DFT results

| Crystal | Space group | System | Method | Remark | Result |
|---|---|---|---|---|---|
| Be2Cd2SnPb3As8 | C2, no. 5 | - | HSE | doubtful: it includes the strain energy of another functional's geometry | heat of formation -0.09 eV atom⁻¹ |
| ordered Mg0.2Zn0.8O | Immm, no. 71 | - | HSE | - | a 3.015 Å; unit cell dimension b 4.258 Å; lattice constant c 15.06 Å; theoretical density 6.282 g/cm3; mean NN distance 2.123 Å; separation of the closest pair of atoms 2.107 Å |
| Mg4RhGa | I4/mcm, no. 140 | substitutional lead impurity at the gallium site, sublattice concentration 1/4 | OFR2 | doubtful: it includes the strain energy of another functional's geometry | substitutional energy 0.62 eV |
| Cd2Hg4STe5 | P3m1 | neutral S-on-Te antisite (site 5 of 5), 36-atom cell, from the pure elements | PET-OMat-S+D3(BJ) (machine-learned potential) | - | E_f -0.16 eV |
| In5AlN2As4 | P3m1 | Sn substituting for As (site 1 of 4), 1 in 12 | BLYP | - | average DOS within approximately ±0.4 eV of the Fermi level 0.141 states/eV per atom |
| TaWCr2 | Fm-3m | (110) surface, 8.6 Å film | LDA (VWN) | - | average DOS within approximately ±0.2 eV of the Fermi level 1.004 states/eV per atom |
| Sr2CaGa2Ge2 (010) | Immm, no. 71 | 4.6 Å thick film | GGA-PBEsol | - | calculated band gap 0.00 eV |
| KSrBr3 | R-3, no. 148 | neutral missing bromine atom, 30-atom simulation cell | r²SCAN | - | calculated largest gap near EF 3.781 eV; calculated energy gap between occupied and unoccupied states 0.625 eV |